First-principles data

PBE-D3 predicts that SiEt3(OMe), 120 °C has a transition-state (TS) energy for the reaction on oxide of 0.85 eV, a surface reaction energy on oxide of -0.32 eV and a log₁₀(selectivity for oxide) of 3.55.